Calculated properties

nitrided SiO₂ layer on the basal faces of 4H-SiC, C atom (bonded to 4 Si at 1.74 to 1.85 Å; 2.2 Å from the defect's centre; 1.8 Å into the 4H-SiC from the interface at the Si face (0001) of 4H-SiC) at a C dangling bond (backed by three Si, a C adatom over a second-layer C) (charge 0; spin moment 1 μB; 0.4 Å into the amorphous SiO2 from the interface at the Si face (0001) of 4H-SiC) in a stack | r2SCAN ΔSCF on HSE06 geometries (remark: atoms' shifts narrowly missed their lab check; one small model of the interface; the mean of any spin-split line) | C 1s XPS peak shift toward higher binding energy relative to the mean line inside defect-free 4H-SiC: -1.03 eV
short-circuited CoAl(110)/ZrO₂(001)/CoAl(110) capacitor with a ferroelectric Pca2_1 film, 8 cation planes thick, CsCl-type CoAl strained to fit the film, abrupt single-domain model, polarization counted from cubic fluorite | r2SCAN+rVV10 (remark: not checked against measurements; the electrode is strained by up to 6.5%) | normal component of the zero-field polarization for the geometry of the film's central layers, measured from centrosymmetric cubic fluorite: 65.4 μC/cm2 | mid-film ε_⊥ (vs. bulk clamped to the film's in-plane lattice): -0.5 %
P21/c-phase Hf₀.₅Zr₀.₅O₂ doped with germanium (6.25% of cations) and containing uncompensated oxygen vacancies (1.56% of oxygen sites), stress-free, one quasi-random Hf15Zr15Ge2O63 cell | GGA-PBEsol (remark: not checked against measurements) | total energy relative to the ferroelectric orthorhombic phase (Pca21): -49.3 meV per formula unit
gas-phase reaction of Pt(CH₃)₂(CO) with HCl giving the oxidative-addition product PtH(CH₃)₂Cl(CO) | ωB97X-D3(BJ) (remark: a species has a lower, rearranged form) | q_Hirshfeld(Pt) in the product: 0.40 e
low-density a-InGaZnO₄ model with ρ = 4.75 g·cm⁻³, Zn atom (bonded to 3 O; 3.86 Å from the defect) at an O vacancy (charge 0; the missing O was bonded to 1 In, 1 Ga and 1 Zn; nearest metals In at 1.5 Å, Zn at 1.7 Å, Ga at 2.7 Å, Zn at 2.9 Å and Zn at 3.5 Å) | r²SCAN (remark: not checked against measurements; a learned potential made the glass; includes a lasting rearrangement of the glass; with the core hole its sign may differ) | Zn 1s binding energy shift in the initial-state approximation, relative to the Zn mean in the pristine film: -0.11 eV | Zn 1s binding energy shift without final-state effects, relative to the same atom in the absence of the defect: -0.34 eV
CH₂NCH(a) → CH₂(a) + HCN(a), HfN(100), Hf/N termination | harmonic transition-state theory on RPBE//rev-vdW-DF2 (remark: the program warned about an electronic state) | log10 k_fwd (s⁻¹) at 200 °C: 5.1 | log10 k_fwd (s⁻¹) at 300 °C: 6.6 | log10 k_fwd (s⁻¹) at 400 °C: 7.6 | lg(k_rev/s⁻¹) at 300 °C, site-normalised, unit coverages: 3.7
the gas-phase reaction SbMe2(NiPr2) → SbMe2 + NiPr2 | ωB97M(2)//PBE0-D3(BJ) (remark: not checked against measurements) | bond dissociation enthalpy (BDE) at 298 K: 224.1 kJ/mol
SiCl₃OC(CH₃)(CHC(CH₃)(O)) adsorption on Si-terminated NiSi₂(111) | detailed balance with unit sticking on optB88-vdW//rev-vdW-DF2 (remark: the same calculation in rev-vdW-DF2 missed its lab check on binding energies; a lower, chelated state may have been missed) | log10 k_des(200 °C) in s⁻¹: 0.4 | log10 k_des(300 °C) in s⁻¹: 3.6 | log10 k_des(400 °C) in s⁻¹: 5.9
thin melt-quenched Ti cap on face-centered cubic Rh(100), layer of 26 atoms per nm², mean of 2 samples, 116 Å² surface cell | LAK + Boltzmann transport (remark: the same calculation in r2SCAN missed its lab check; a learned potential made the layer; so thin a layer can crystallize, which makes the result depend on the cell; the samples are probably one ordered structure) | non-specularity 1 − p of electron scattering (0 if specular): 0.694 | dρ/d(1/t) per surface in the thick-film limit: 4.58 μΩ cm nm
(001)-oriented monoclinic HfO₂ between (001)-oriented TaC electrodes, O atom (bonded to 2 Hf at 2.03 to 2.04 Å and 1 Ta at 2.14 Å; 2.1 Å into the monoclinic HfO2(001) from the electrode's outer plane) in a stack | LAK ΔSCF on r2SCAN geometries (remark: atoms' shifts narrowly missed their lab check; one small model of the interface; the shift's zero is unsure by a few tenths of an eV) | E_B − ⟨E_B⟩ for O 1s (average taken in monoclinic HfO₂(001), 3–5.5 Å from the metal): -0.79 eV
cubic C (space group Fd3̄m), oxygen–vacancy defect pair (O_C–v_C), charge -2, spin 1, about Cs symmetry, nucleus: C with 4 C at 1.54 to 1.56 Å, 4.42 Å from the atom with the most spin, mean of 2 alike | HSE | A(¹³C) principal value (smallest in magnitude): 12.8 MHz | principal ¹³C hyperfine coupling constant of intermediate magnitude: 12.9 MHz | ¹³C hyperfine principal value A_zz (largest in magnitude): 18.4 MHz | core spin-polarisation contribution to the ¹³C Fermi contact term: -1.65 MHz
H atom loss from gaseous FeH(CO)₂ to form Fe(CO)₂ | PBE0-D3(BJ)//ωB97X-D3(BJ) (remark: not checked against measurements; the double hybrid and the other functionals disagree; a ground state's spin is unsure) | ΔE_diss(0 K): 2.39 eV
pristine GaN(101̄0), reacted H2S (split into SH (on Ga) and H (on N)), coverage 1.01 per nm² | r2SCAN on r2SCAN+rVV10 geometries (remark: other products may be lower) | change in vacuum level on adsorption (after minus before): 0.21 eV
Mg–Sc pair (neutral atoms, isolated), lowest electronic state found, relative to the separate atoms | scalar-relativistic r2SCAN (remark: not checked against measurements) | interaction energy at a separation of 0.15 Å: 9021.6 eV | interaction energy at a separation of 0.2 Å: 5180.3 eV | interaction energy at a separation of 0.25 Å: 3248.5 eV | interaction energy at a separation of 0.3 Å: 2199.4 eV | interaction energy at a separation of 0.35 Å: 1578.5 eV | interaction energy at a separation of 0.4 Å: 1133.1 eV
orthorhombic Cs2 Cu5 Se4 (space group Cmcm), r2SCAN structure, axes a < c < b | HSE06 + Boltzmann transport with a constant mean free path (remark: the same calculation in r2SCAN missed its lab check; so anisotropic that a polycrystal's value can lie far from the mean; numerically unsure, as it hardly conducts in one direction) | single-band carrier concentration at 295 K from the absolute value of the mean R_H: 0.0195 ×10²² cm⁻³
brookite-type TiO₂ with 2 Er on the Ti sublattice and 1 vacancy on the O sublattice per 16 formula units, lowest arrangement found, stress-free | DFT-LDA (remark: the same calculation in r2SCAN+rVV10 missed its lab check; the rutile cell can't hold a distortion that may lower it; these methods wrongly put other TiO2 phases below rutile; the brookite cell's phonons weren't tested) | E_rel (rutile reference): -30.8 meV per formula unit
Al(hfac)(CH3)2 adsorbed on Rh(111), hfac: hexafluoroacetylacetonate | detailed balance with unit sticking on rev-vdW-DF2 (remark: this method missed its lab check on binding energies; a bond is so stretched that an adsorbate may be little more than its pieces; some starts fell apart, so it may be short-lived) | log10 k_des(200 °C) in s⁻¹: -7.2 | log10 k_des(300 °C) in s⁻¹: -2.4 | log10 k_des(400 °C) in s⁻¹: 1.0
the reaction BH3* → BH2* + H* on Ru(0001) precovered with 11.8 F per nm², 1.02 nm² cell | rev-vdW-DF2 (remark: not checked against measurements) | energy of reaction with all species adsorbed separately: 0.48 eV
α-quartz SiO2(0001) with 9.7 geminal silanols per nm², reaction O-H* + HfCl4 → O-HfCl3* + HCl (first ligand exchange), 1.44 nm² cell | transition-state theory on ωB97M-V//r2SCAN+rVV10 (remark: r2SCAN+rVV10 missed its lab check on barriers; a higher saddle may lie on the way; the products lie above the transition state) | log₁₀ of the rate of crossing the barrier from the gas, per free site, in s⁻¹, at p = 1 Torr and T = 300 °C: 3.9 | log₁₀ of the rate of crossing the barrier from the gas, per free site, in s⁻¹, at p = 1 Torr and T = 400 °C: 3.4 | log10 of the surface reaction rate constant in s⁻¹, starting from the adsorbed state, at 100 °C: 1.4 | log10 of the surface reaction rate constant in s⁻¹, starting from the adsorbed state, at 200 °C: 3.7 | log10 of the surface reaction rate constant in s⁻¹, starting from the adsorbed state, at 300 °C: 5.3 | log10 of the surface reaction rate constant in s⁻¹, starting from the adsorbed state, at 400 °C: 6.3
wurtzite ZnO with Li on 25% of the cation sites and Al on 25% of the cation sites, stress-free, one quasi-random Zn24Li12Al12O48 cell | r2SCAN+rVV10 (remark: this method missed its lab check) | high-frequency dielectric constant perpendicular to the c axis: 3.45 | high-frequency dielectric constant parallel to the c axis: 3.52
CH₃C(CH₂)NC(CH₃)NC(CH₂)CH₂ adsorbed on δ-Ni₂Si(100) (b < a < c setting) with Ni termination | r2SCAN+rVV10//rev-vdW-DF2 (remark: the same calculation in rev-vdW-DF2 missed its lab check) | reaction energy to form it from the gases CH₄, NH₃ and H₂: 7.64 eV
an O vacancy holding one H in amorphous In-Zn oxide (In:Zn = 1:1), 15 sampled sites that can trap electrons, Fermi level at the conduction band minimum | HISS (remark: a learned potential made the glass; not checked against measurements) | fraction of sites with stable charge state +1: 100 %
Ge–H cleavage of Ge(GeH₃)(OH)₂-H by OH⁻ (germanium cluster model, aqueous), 3 further explicit waters, etchant at 1 mol/L, associative path | LC-ωPBE-D3(BJ)/SMD//B3LYP-D4 (remark: this method missed its lab check) | ΔG_RC relative to isolated reactants (T = 25 °C): 20.1 kJ/mol | ΔG‡(TS1) vs. separated reactants (Ge–O formation, 25 °C): 42.2 kJ/mol | free energy of intermediate 1 (adduct) at 25 °C with respect to the separated reactants: 28.5 kJ/mol | ΔG‡(TS2) with respect to the separated reactants for Ge–H bond scission at 25 °C: 105.1 kJ/mol | Gibbs free energy change at 25 °C from the separated reactants to the second intermediate, with the bond broken and a new group bonded to the central atom: 90.5 kJ/mol | free energy of the third transition state (2 hydrogen transfers) relative to the isolated reactants at 25 °C: 98.2 kJ/mol
wz-GaN:Zn,Si with 25% Zn and 25% Si as percentages of all cation sites, stress-free, one quasi-random Ga24Zn12Si12N48 cell, lowest unconstrained path found for polarization reversal in 48 formula units | r²SCAN (remark: not checked against measurements) | activation barrier for ferroelectric switching: 106.4 meV per formula unit